Computed values

| compound | symmetry | system | theory | remark | smallest-magnitude principal value of the ¹³C hyperfine tensor [MHz] | principal ¹³C hyperfine coupling constant of intermediate magnitude [MHz] | A(¹³C) principal value (largest in magnitude) [MHz] | core spin-polarisation contribution to the ¹³C Fermi contact term [MHz] |
|---|---|---|---|---|---|---|---|---|
| zinc blende silicon carbide | - | hydrogen–phosphorus complex (Hᵢ–P_Si), 3C polytype, charge +1, spin 1/2, about C3v symmetry, nucleus: C with 1 P at 1.77 Å and 3 Si at 1.92 Å, 1.77 Å from the atom with the most spin, mean of 3 alike | hybrid DFT (HSE06) | this charge is never the stable one | 6.39 | 6.87 | 20.0 | -2.49 |
| C | Fd-3m | Pt on C's site, charge -2, spin 1, about C3v symmetry, nucleus: C with 4 C at 1.52 to 1.55 Å, 3.94 Å from the atom with the most spin, mean of 6 alike | hybrid DFT (HSE06) | the ground state is unsure | 20.7 | 20.8 | 25.4 | -1.15 |